First-principles data

r2SCAN gives a Ga atom (bonded to 4 O; 3.32 Å from the defect) at an O vacancy (charge 0; the missing O was bonded to 2 In and 1 Ga; nearest metals Ga at 1.2 Å, In at 1.8 Å, In at 2.6 Å, Ga at 3.3 Å and Zn at 3.6 Å) in a-InGaZnO4 at a low density of 5.53 g/cm³ (remark: not checked against measurements; a learned potential made the glass; with the core hole its sign may differ) a Ga 1s binding energy shift in the initial-state approximation, relative to the Ga mean in the pristine film of 0.17 eV and an initial-state Ga 1s core-level shift (CLS) from the same atom's binding energy in the pristine structure of -0.04 eV.
rev-vdW-DF2 predicts that AlH3(N(CH3)3) adsorbed on Al/Ni-terminated NiAl(110) precovered with 2.4 acac per nm² (1.64 nm² cell, acac: acetylacetonate) has a sum of net atomic Bader charges over the adsorbate of 0.40 e, an adsorption-induced work function change of -0.59 eV and a harmonic ν_max of the adsorbate of 3086 cm^-1.
ωB97M-V//ωB97X-D3(BJ) predicts that O atom loss from gaseous MoOS2 to form MoS2 (remark: not checked against measurements) has a bond dissociation energy at 0 K of 5.65 eV.
transition-state theory on rev-vdW-DF2//r2SCAN+rVV10 predicts that tetrakis(tert-butoxo)hafnium adsorbed on a full inhibitor layer of ethanol (bound by EtOH → C2H5O* + ½ H2; 6.7 per nm²), less one molecule per cell, on bare W(110) surface (1.48 nm² supercell) (remark: not checked against measurements; the reference layer relaxed to a lower form; with estimated vibrations) has a log10 of the first-order rate constant for molecular desorption in s⁻¹ at 150 °C of 12.7.